* Al$_4$GaLa$_2$Si [Amm2]: r²SCAN (remark: doubtful: the k-mesh, or the interpolation on it, may be too coarse) cell length a 4.500 Å, unit cell dimension b 6.655 Å, lattice parameter c 11.54 Å